First-principles data

Co3Ge2 (P4/mmm, no. 123) by r2SCAN meta-GGA => maximum local spin moment 2.076 μ_B
LaRh2O6 (P-31m, no. 162), +1.2% biaxial strain in the (10-10) plane by HSE06 hybrid DFT => maximum local spin moment 0.786 μ_B